Calculated properties

Crystal  Space group  Case  Functional  Remark  Result
LiCuP₂  C2/m, no. 12  on the lattice of LiAuP2  WC  -  calculated band gap 0.00 eV
AsP₃  P3̄m1, no. 164  -  HSE06+D3(BJ)  doubtful: it relaxed to a cell whose proportions differ from the given one's by over 8%  average DOS within approximately ±0.4 eV of the Fermi level 0.136 states/eV per atom; Γ-point frequency of the computational cell's topmost phonon branch 506.2 cm⁻¹; enthalpy of mixing ΔH_mix with respect to pure P3̄m1 phosphorus and P3̄m1 arsenic 16.63 meV per atom
NaHf₂N₃  P3̄m1, no. 164  -  DFT (PBEsol)  -  calculated band gap 1.96 eV
La₃SbAs₂  Immm, no. 71  -  HSE06 hybrid DFT  -  average DOS within approximately ±0.4 eV of the Fermi level 0.079 states/eV per atom
CaAu₂AgZn₂  P3̄m1, no. 164  -3% biaxial strain in the (0001) plane, other dimensions held  MACE-MPA-0 (machine-learned potential)  without LO-TO splitting  maximum zone-center phonon frequency (no LO-TO splitting) 189 cm⁻¹
SnTi₂Te₆  P3̄1m, no. 162  -  r²SCAN+D3(BJ)  -  crystallographic density Dx 6.205 g/cm^3; mean NN distance 2.798 Å; a-axis lattice constant 6.850 Å; c lattice constant 6.453 Å; mean bond length between the Sn site and its 6 nearest neighbours 2.969 Å
CaAuB  P6̄m2, no. 187  -  HISS  doubtful  ⟨vF⟩ 6.929 10⁵ m/s
InAlP₂  P3m1, no. 156  at 1 GPa  DFT (PBEsol)  -  min. optical phonon freq. at Γ (imag. as negative) 70.22 cm⁻¹; κl,avg (300 K) 36.20 W/(m·K); lattice thermal conductivity perpendicular to the c axis at 300 K 40.73 W/(m·K); lattice thermal conductivity κL along c at 300 K 27.15 W/(m·K); isotopically pure lattice thermal conductivity κ_pure at 300 K, averaged over x, y and z 36.32 W/(m·K)
Ca₆Se₃Te₂S  C2/m, no. 12  -  HSE06 hybrid DFT  -  calculated band gap 2.71 eV
AuBiW₂O₈  I4̄, no. 82  -  MACE-MPA-0 (machine-learned potential)  -  mean atomic volume 14.4 Å³ per atom
RbKAuBi  P2₁/m, no. 11  -  r²SCAN+D4  doubtful  orientationally averaged effective hole mass (harmonic average) 1.669 m_0
NbRu₃Si₄  R3, no. 146  -  MACE-MPA-0 (machine-learned potential)  -  min. optical phonon freq. at Γ (imag. as negative) 129.2 cm⁻¹
Mg₂CoSn  P6₃/mmc, no. 194  -  DFT (PBEsol)  -  elastic stiffness coefficient c33 110.6 GPa; elastic stiffness coefficient c44 48.94 GPa; Voigt-Reuss-Hill Poisson ratio ν_VRH 0.264; longitudinal acoustic velocity (polycrystalline average) 5.154 km/s; transverse wave speed cT in a polycrystalline solid 2.918 km/s; Debye temperature from elastic constants 369.7 K
La₂Cu₂GeSn  P6̄m2, no. 187  -  PET-OMAD-S (machine-learned potential)  -  min. optical phonon freq. at Γ (imag. as negative) -48.29 cm⁻¹
Te₃SeO₁₂  P2, no. 3  -  MACE-MPA-0 (machine-learned potential)  -  B0 74 GPa
Hf₂NbC₃  P3̄m1, no. 164  -  PET-OMat-S (machine-learned potential)  -  formation energy -0.87 eV/atom
Sr₂CdSb₂  Cmc2₁, no. 36  +0.5% uniaxial strain along [001]  r2SCAN meta-GGA  -  mean atomic volume 34.2 Å³ per atom
CrB-type NiB  -  -  HISS  -  average DOS within approximately ±0.2 eV of the Fermi level 0.178 states/eV per atom; ⟨vF⟩ 7.505 10⁵ m/s
Rb₂SeBr₄I₂  C2/m, no. 12  -  r2SCAN meta-GGA  -  crystallographic density Dx 4.140 g/cm^3; mean NN distance 2.883 Å; a-axis lattice constant 13.35 Å; b lattice parameter 7.742 Å; c lattice constant 7.823 Å; β (conventional cell) 125.2 degrees
Cd₂Zn₂Se₃Te  Pm, no. 6  +6.75% shear strain between [001] and [010]  r2SCAN meta-GGA  without LO-TO splitting  maximum zone-center phonon frequency (no LO-TO splitting) 207 cm⁻¹
Nb₆As₅P  P6̄2m, no. 189  -  SCAN  -  average DOS within approximately ±0.4 eV of the Fermi level 0.282 states/eV per atom
In₂Al₂N₃P  Cm, no. 8  +0.5% uniaxial strain along [001]  r2SCAN meta-GGA  -  E_strained − E_unstrained 0.201 meV per atom; longitudinal stress in uniaxial tension (+) or compression (−) 0.850 GPa
Fr₂MnI₆  Fm3̄m, no. 225  -  HSE06 hybrid DFT  -  net magnetization 0.33 μB/atom
CoWF₆  R3̄, no. 148  -  HSE06 hybrid DFT  -  mean atomic volume 14.2 Å³ per atom